Within PBE+D3(BJ), Ba₂AuAlCl₈ (P4mm) is found to have an E_f of -1.67 eV atom⁻¹. Ge₂Ga₂Se₅ (P-3m1) was studied in PET-OMAD-S (machine-learned potential) (remark: doubtful: it includes the strain energy of another functional's geometry), where its E_f equals -0.35 eV atom⁻¹. WTi₂VS₈ (Cmm2) was studied in r2SCAN, where its E_f equals -1.02 eV atom⁻¹. K₄CoO₃ (Cc) was studied in PBE+U, where its E_f equals -1.40 eV atom⁻¹. AgBiSCl₂ (Cmcm) was studied in LDA (remark: doubtful: it includes the strain energy of another functional's geometry), where its E_f equals -0.74 eV atom⁻¹. Within vdW-DF-cx, AgInSeS (I212121) is found to have an E_f of -0.42 eV atom⁻¹. MgLiBi (F-43m) was studied in PBEsol+SOC, where its E_f equals -0.28 eV atom⁻¹. AlGaP₂ (Ima2) was studied in PET-OMAD-S (machine-learned potential), where its E_f equals -0.48 eV atom⁻¹. Within PBE, CrMo₃O₁₂ (Pm) (remark: doubtful: it includes the strain energy of another functional's geometry) is found to have an E_f of -1.76 eV atom⁻¹. NbP (P-6m2) was studied in SCAN (remark: doubtful: it includes the strain energy of another functional's geometry), where its E_f equals -1.06 eV atom⁻¹. Within PET-OMAD-S (machine-learned potential), Hf₂NbN₃ (Cmcm) is found to have an E_f of -1.70 eV atom⁻¹. LiCoOSe (R3m) was studied in PBEsol, where its E_f equals -0.98 eV atom⁻¹.